DFT results

[DFT-r2SCAN] rhombohedral Cd1 S1 Se1 Zn1 in R3m, at T = 300 K: frequency below which phonons contribute 50% of κ_L in 100 nm grains = 45 cm-1, frequency below which phonons contribute 90% of κ_L in 100 nm grains = 104 cm-1
[DFT-r2SCAN] β-PrZnPO in R-3m, at 300 K: frequency below which phonons contribute 50% of κ_L in 100 nm grains = 80 cm-1, frequency below which phonons contribute 90% of κ_L in 100 nm grains = 142 cm-1
[DFT-r2SCAN] monoclinic Ca2 In1 O6 Ru1 in P2_1/c, at T = 300 K: frequency below which phonons contribute 50% of κ_L in 100 nm grains = 83 cm-1, frequency below which phonons contribute 90% of κ_L in 100 nm grains = 231 cm-1
[DFT-r2SCAN] tetragonal Mg1 P2 in P4_32_12, at T = 600 K: frequency below which phonons contribute 50% of κ_L in 100 nm grains = 69 cm-1, frequency below which phonons contribute 90% of κ_L in 100 nm grains = 166 cm-1
[r²SCAN+rVV10] monoclinic Mn1 P1 Se3 in C2/m, at T = 300 K: frequency below which phonons contribute 50% of κ_L in 100 nm grains = 45 cm-1, frequency below which phonons contribute 90% of κ_L in 100 nm grains = 100 cm-1
[r²SCAN+U] monoclinic F6 Ga1 Ni1 Pd1 in C2/c, at T = 600 K: frequency below which phonons contribute 50% of κ_L in 100 nm grains = 53 cm-1, frequency below which phonons contribute 90% of κ_L in 100 nm grains = 200 cm-1
[r²SCAN+U] rhombohedral Mn3 O7 Zn1 in R-3, at T = 600 K: frequency below which phonons contribute 50% of κ_L in 100 nm grains = 84 cm-1, frequency below which phonons contribute 90% of κ_L in 100 nm grains = 256 cm-1
[r²SCAN+rVV10] tetragonal Bi1 In2 S4 in P4/nnc, at T = 300 K: frequency below which phonons contribute 50% of κ_L in 100 nm grains = 45 cm-1, frequency below which phonons contribute 90% of κ_L in 100 nm grains = 120 cm-1
[r²SCAN+U] MnTiTeO6 in P-31c, at 600 K: frequency below which phonons contribute 50% of κ_L in 100 nm grains = 82 cm-1, frequency below which phonons contribute 90% of κ_L in 100 nm grains = 311 cm-1
[r²SCAN+U] monoclinic Fe2 O4 Sr1 in P2_1/m, at T = 600 K: frequency below which phonons contribute 50% of κ_L in 100 nm grains = 83 cm-1, frequency below which phonons contribute 90% of κ_L in 100 nm grains = 245 cm-1
[DFT-r2SCAN] rhombohedral Al2 C3 N6 in R-3c, at T = 600 K: frequency below which phonons contribute 50% of κ_L in 100 nm grains = 131 cm-1, frequency below which phonons contribute 90% of κ_L in 100 nm grains = 365 cm-1
[DFT-r2SCAN] monoclinic Au1 O3 Sb1 in C2/m, at T = 300 K: frequency below which phonons contribute 50% of κ_L in 100 nm grains = 93 cm-1, frequency below which phonons contribute 90% of κ_L in 100 nm grains = 222 cm-1
[r²SCAN+U] monoclinic Ca1 Mn3 O13 P3 in P2_1/m, at T = 300 K: frequency below which phonons contribute 50% of κ_L in 100 nm grains = 103 cm-1, frequency below which phonons contribute 90% of κ_L in 100 nm grains = 388 cm-1
[DFT-r2SCAN] rhombohedral B1 Cl2 K1 O3 Zn2 in R32, at T = 300 K: frequency below which phonons contribute 50% of κ_L in 100 nm grains = 55 cm-1, frequency below which phonons contribute 90% of κ_L in 100 nm grains = 166 cm-1
[DFT-r2SCAN] orthorhombic H2 K1 O4 P1 in Fdd2, at T = 300 K: frequency below which phonons contribute 50% of κ_L in 100 nm grains = 59 cm-1, frequency below which phonons contribute 90% of κ_L in 100 nm grains = 207 cm-1
[r²SCAN+rVV10] Tl2Nb3Br9 in C2/m, at 300 K: frequency below which phonons contribute 50% of κ_L in 100 nm grains = 17 cm-1, frequency below which phonons contribute 90% of κ_L in 100 nm grains = 46 cm-1
[DFT-r2SCAN] rhombohedral C2 Mg1 O6 Sr1 in R-3, at T = 300 K: frequency below which phonons contribute 50% of κ_L in 100 nm grains = 72 cm-1, frequency below which phonons contribute 90% of κ_L in 100 nm grains = 250 cm-1
[r²SCAN+U] rhombohedral In2 Ni1 O6 Sn1 in R3, at T = 600 K: frequency below which phonons contribute 50% of κ_L in 100 nm grains = 78 cm-1, frequency below which phonons contribute 90% of κ_L in 100 nm grains = 201 cm-1
[DFT-r2SCAN] YRhTe in F-43m, at 300 K: frequency below which phonons contribute 50% of κ_L in 100 nm grains = 86 cm-1, frequency below which phonons contribute 90% of κ_L in 100 nm grains = 126 cm-1
[DFT-r2SCAN] hexagonal Ba1 O9 Si3 Sn1 in P-6c2, at T = 600 K: frequency below which phonons contribute 50% of κ_L in 100 nm grains = 76 cm-1, frequency below which phonons contribute 90% of κ_L in 100 nm grains = 342 cm-1
[DFT-r2SCAN] cubic Al3 Ge3 I1 Na4 O12 in P-43n, at T = 600 K: frequency below which phonons contribute 50% of κ_L in 100 nm grains = 59 cm-1, frequency below which phonons contribute 90% of κ_L in 100 nm grains = 188 cm-1
[DFT-r2SCAN] monoclinic Hf1 O6 Se2 in P2_1/c, at T = 300 K: frequency below which phonons contribute 50% of κ_L in 100 nm grains = 51 cm-1, frequency below which phonons contribute 90% of κ_L in 100 nm grains = 195 cm-1
[DFT-r2SCAN] monoclinic Ir1 Li1 Na2 O4 in P2/m, at T = 600 K: frequency below which phonons contribute 50% of κ_L in 100 nm grains = 107 cm-1, frequency below which phonons contribute 90% of κ_L in 100 nm grains = 487 cm-1
[DFT-r2SCAN] monoclinic Ca4 N4 Si1 in P2_1/c, at T = 300 K: frequency below which phonons contribute 50% of κ_L in 100 nm grains = 78 cm-1, frequency below which phonons contribute 90% of κ_L in 100 nm grains = 242 cm-1